1. CuSbTe [P2$_{1}$3], I substitutional on Te, 1/8 substitution: PBEsol substitution energy 0.2 eV
2. Hf$_{2}$TiTe$_{6}$ [P$\bar{3}$m1], I substitutional on Te (site 1 of 3), 1/24 substitution: BEEF-vdW substitution energy -0.2 eV